DFT results

r2SCAN gives Fe segregated at the Σ5 (310)[001] symmetric tilt grain boundary in fcc Cu (substituting on the most open Cu site, one solute atom per 0.81 nm²) (remark: this method missed its lab check) a segregation energy from a substitutional site in bulk Cu (negative if bound) of -0.27 eV.